First-principles data

According to DFT (PBEsol), Al2GeS [I-42d] has an elastic modulus C13 of 50.44 GPa, an elastic modulus C33 of 99.81 GPa, an elastic modulus C44 of 42.05 GPa, a Poisson's ratio (Voigt–Reuss–Hill average) of 0.290, a polycrystalline longitudinal sound velocity of 6.029 km/s and a shear sound speed (polycrystalline) of 3.277 km/s.
At the DFT (PBEsol) level, GaLa2Te [R-3m] shows an elastic modulus C13 of 47.89 GPa, an elastic modulus C33 of 82.47 GPa, an elastic modulus C44 of 45.91 GPa, a Poisson's ratio (Voigt–Reuss–Hill average) of 0.326, a polycrystalline longitudinal sound velocity of 3.650 km/s and a shear sound speed (polycrystalline) of 1.856 km/s.
At the DFT (PBEsol) level, BaLaS2F [P4/nmm] shows an elastic modulus C13 of 37.15 GPa, an elastic modulus C33 of 74.19 GPa, an elastic modulus C44 of 0.80 GPa and a Poisson's ratio (Voigt–Reuss–Hill average) of 0.413.
At the DFT (r2SCAN) level, Rh3Mn2Ge [P-3m1] shows an elastic modulus C13 of 120.0 GPa, an elastic modulus C33 of 345.5 GPa, an elastic modulus C44 of 89.47 GPa, a largest on-site spin moment of 3.948 μB, a Poisson's ratio (Voigt–Reuss–Hill average) of 0.289 and a polycrystalline longitudinal sound velocity of 5.734 km/s.
According to DFT (PBEsol), In2CuMn [P4/mmm] has an elastic modulus C13 of 84.53 GPa, an elastic modulus C33 of 113.8 GPa, an elastic modulus C44 of 48.64 GPa, a largest on-site spin moment of 3.116 μB, a mixing enthalpy with respect to P4/mmm MnIn and P4/mmm CuIn of -32.98 meV per atom and a Poisson's ratio (Voigt–Reuss–Hill average) of 0.329.
According to DFT (PBEsol), Rb2PdI6 [I4/m] (remark: doubtful: it relaxed to a cell whose proportions differ from the given one's by over 8%) has an elastic modulus C13 of 11.51 GPa, an elastic modulus C33 of 20.81 GPa, an elastic modulus C44 of 1.79 GPa, a Poisson's ratio (Voigt–Reuss–Hill average) of 0.390, a polycrystalline longitudinal sound velocity of 1.910 km/s and a shear sound speed (polycrystalline) of 0.811 km/s.
According to DFT (PBEsol), CuRbCs4Sb2 [R-3m] has an elastic modulus C13 of 4.02 GPa, an elastic modulus C33 of 36.69 GPa, an elastic modulus C44 of 2.91 GPa, a Poisson's ratio (Voigt–Reuss–Hill average) of 0.365, a polycrystalline longitudinal sound velocity of 2.084 km/s and a shear sound speed (polycrystalline) of 0.962 km/s.
According to DFT (PBEsol), MgSr2S3 [P-3m1] has an elastic modulus C13 of 39.36 GPa, an elastic modulus C33 of 103.3 GPa, an elastic modulus C44 of 41.47 GPa, a Poisson's ratio (Voigt–Reuss–Hill average) of 0.262, a polycrystalline longitudinal sound velocity of 5.449 km/s and a shear sound speed (polycrystalline) of 3.094 km/s.
At the DFT (PBEsol) level, AuAgFr2Cl6 [I4/mmm] shows an elastic modulus C13 of 6.81 GPa, an elastic modulus C33 of 29.42 GPa, an elastic modulus C44 of 6.96 GPa, a Poisson's ratio (Voigt–Reuss–Hill average) of 0.275, a polycrystalline longitudinal sound velocity of 2.311 km/s and a shear sound speed (polycrystalline) of 1.287 km/s.
At the rVV10 level, SnCu2Cl6 [R3] shows an elastic modulus C13 of 9.16 GPa, an elastic modulus C33 of 30.32 GPa, an elastic modulus C44 of 4.93 GPa and a Poisson's ratio (Voigt–Reuss–Hill average) of 0.322.
At the DFT (r2SCAN) level, Co8Ga [I4/mmm] shows an elastic modulus C13 of 163.1 GPa, an elastic modulus C33 of 252.3 GPa, an elastic modulus C44 of 143.4 GPa, a largest on-site spin moment of 1.860 μB, a Poisson's ratio (Voigt–Reuss–Hill average) of 0.303 and a polycrystalline longitudinal sound velocity of 5.917 km/s.
According to DFT (PBEsol), ZnAg2Cl4 [I-4] has an elastic modulus C13 of 9.52 GPa, an elastic modulus C33 of 12.42 GPa, an elastic modulus C44 of 4.11 GPa and a Poisson's ratio (Voigt–Reuss–Hill average) of 0.351.
According to DFT (PBEsol), NiYLa2 [P4mm] has an elastic modulus C13 of 27.80 GPa, an elastic modulus C33 of 39.37 GPa, an elastic modulus C44 of 18.25 GPa, a Poisson's ratio (Voigt–Reuss–Hill average) of 0.303, a polycrystalline longitudinal sound velocity of 3.070 km/s and a shear sound speed (polycrystalline) of 1.632 km/s.
According to DFT (PBEsol), TlCs2Cl5 [I4mm] has an elastic modulus C13 of 8.43 GPa, an elastic modulus C33 of 14.28 GPa, an elastic modulus C44 of 1.65 GPa, a Poisson's ratio (Voigt–Reuss–Hill average) of 0.384, a polycrystalline longitudinal sound velocity of 1.898 km/s and a shear sound speed (polycrystalline) of 0.823 km/s.
According to DFT (PBEsol), Ni5Ir [P-62m] has an elastic modulus C13 of 160.3 GPa, an elastic modulus C33 of 422.1 GPa, an elastic modulus C44 of 67.08 GPa, a largest on-site spin moment of 0.723 μB, a Poisson's ratio (Voigt–Reuss–Hill average) of 0.333 and a polycrystalline longitudinal sound velocity of 5.533 km/s.
At the DFT (PBEsol) level, TaHfScO6 [P42nm] shows an elastic modulus C13 of 144.2 GPa, an elastic modulus C33 of 455.3 GPa, an elastic modulus C44 of 96.47 GPa, a Poisson's ratio (Voigt–Reuss–Hill average) of 0.298, a polycrystalline longitudinal sound velocity of 6.708 km/s and a shear sound speed (polycrystalline) of 3.600 km/s.
According to DFT (PBEsol), SnCd2SiP4 [I-4] has an elastic modulus C13 of 58.95 GPa, an elastic modulus C33 of 97.34 GPa, an elastic modulus C44 of 46.23 GPa, a Poisson's ratio (Voigt–Reuss–Hill average) of 0.297, a polycrystalline longitudinal sound velocity of 5.138 km/s and a shear sound speed (polycrystalline) of 2.763 km/s.
At the DFT (PBEsol) level, Zn2Co5Mn [I4/mmm] shows an elastic modulus C13 of 174.2 GPa, an elastic modulus C33 of 223.8 GPa, an elastic modulus C44 of 135.6 GPa, a largest on-site spin moment of 2.502 μB, a Poisson's ratio (Voigt–Reuss–Hill average) of 0.330 and a polycrystalline longitudinal sound velocity of 5.676 km/s.
At the DFT (PBEsol) level, Co5MnTi4 [P4/mmm] shows an elastic modulus C13 of 131.6 GPa, an elastic modulus C33 of 285.3 GPa, an elastic modulus C44 of 80.49 GPa, a largest on-site spin moment of 3.181 μB, a Poisson's ratio (Voigt–Reuss–Hill average) of 0.317 and a polycrystalline longitudinal sound velocity of 6.315 km/s.
At the DFT (PBEsol) level, Rh3Mn2Mg [P4/mmm] shows an elastic modulus C13 of 143.0 GPa, an elastic modulus C33 of 204.7 GPa, an elastic modulus C44 of 105.5 GPa, a largest on-site spin moment of 3.242 μB, a Poisson's ratio (Voigt–Reuss–Hill average) of 0.311 and a polycrystalline longitudinal sound velocity of 5.507 km/s.
At the DFT (PBEsol) level, Cu2Nb [P6/mmm] shows an elastic modulus C13 of 99.17 GPa, an elastic modulus C33 of 371.5 GPa, an elastic modulus C44 of 63.80 GPa, a Poisson's ratio (Voigt–Reuss–Hill average) of 0.290, a polycrystalline longitudinal sound velocity of 5.784 km/s and a shear sound speed (polycrystalline) of 3.146 km/s.
According to DFT (PBEsol), SnBa2Te3 [P-3m1] has an elastic modulus C13 of 29.58 GPa, an elastic modulus C33 of 53.09 GPa, an elastic modulus C44 of 31.35 GPa, a Poisson's ratio (Voigt–Reuss–Hill average) of 0.277, a polycrystalline longitudinal sound velocity of 3.298 km/s and a shear sound speed (polycrystalline) of 1.833 km/s.
According to DFT (PBEsol), Pd3Co11 [P3m1] has an elastic modulus C13 of 133.9 GPa, an elastic modulus C33 of 410.2 GPa, an elastic modulus C44 of 85.35 GPa, a largest on-site spin moment of 1.783 μB and a Poisson's ratio (Voigt–Reuss–Hill average) of 0.308.
At the rVV10 level, PtSn2Se6 [P-31m] shows an elastic modulus C13 of 20.73 GPa, an elastic modulus C33 of 30.32 GPa, an elastic modulus C44 of 7.99 GPa and a Poisson's ratio (Voigt–Reuss–Hill average) of 0.287.
According to DFT (PBEsol), Co4Rh [R-3m] has an elastic modulus C13 of 127.3 GPa, an elastic modulus C33 of 452.3 GPa, an elastic modulus C44 of 100.3 GPa, a largest on-site spin moment of 1.778 μB, a Poisson's ratio (Voigt–Reuss–Hill average) of 0.287 and a polycrystalline longitudinal sound velocity of 6.282 km/s.
According to DFT (PBEsol), InSc2Se [R-3m] has an elastic modulus C13 of 60.75 GPa, an elastic modulus C33 of 120.6 GPa, an elastic modulus C44 of 57.08 GPa, a Poisson's ratio (Voigt–Reuss–Hill average) of 0.281, a polycrystalline longitudinal sound velocity of 4.844 km/s and a shear sound speed (polycrystalline) of 2.671 km/s.
According to DFT (PBEsol), ZnAgAuPt [P4mm] has an elastic modulus C13 of 147.9 GPa, an elastic modulus C33 of 187.4 GPa, an elastic modulus C44 of 60.01 GPa, a Poisson's ratio (Voigt–Reuss–Hill average) of 0.372, a polycrystalline longitudinal sound velocity of 3.861 km/s and a shear sound speed (polycrystalline) of 1.744 km/s.
At the DFT (PBEsol) level, Ga6P5As [P31m] shows an elastic modulus C13 of 34.90 GPa, an elastic modulus C33 of 182.9 GPa, an elastic modulus C44 of 41.16 GPa, a Poisson's ratio (Voigt–Reuss–Hill average) of 0.244, a Vickers hardness (empirical model) of 7.652 GPa and a polycrystalline longitudinal sound velocity of 5.848 km/s.
According to DFT (PBEsol), GaZr2C [R3m] has an elastic modulus C13 of 68.26 GPa, an elastic modulus C33 of 237.2 GPa, an elastic modulus C44 of 76.70 GPa, a Poisson's ratio (Voigt–Reuss–Hill average) of 0.233, a polycrystalline longitudinal sound velocity of 6.157 km/s and a shear sound speed (polycrystalline) of 3.634 km/s.
According to DFT (PBEsol), NiCoLaP2 [I-4m2] has an elastic modulus C13 of 106.8 GPa, an elastic modulus C33 of 104.9 GPa, an elastic modulus C44 of 72.51 GPa, a largest on-site spin moment of 0.669 μB, a Poisson's ratio (Voigt–Reuss–Hill average) of 0.325 and a polycrystalline longitudinal sound velocity of 5.085 km/s.
According to DFT (PBEsol), MnPd8 [I4/mmm] has an elastic modulus C13 of 169.8 GPa, an elastic modulus C33 of 236.6 GPa, an elastic modulus C44 of 95.70 GPa, a largest on-site spin moment of 3.882 μB, a Poisson's ratio (Voigt–Reuss–Hill average) of 0.351 and a polycrystalline longitudinal sound velocity of 4.894 km/s.
At the DFT (PBEsol) level, CuNi8 [I4/mmm] shows an elastic modulus C13 of 183.1 GPa, an elastic modulus C33 of 302.3 GPa, an elastic modulus C44 of 138.6 GPa, a largest on-site spin moment of 0.593 μB, a Poisson's ratio (Voigt–Reuss–Hill average) of 0.308 and a polycrystalline longitudinal sound velocity of 6.144 km/s.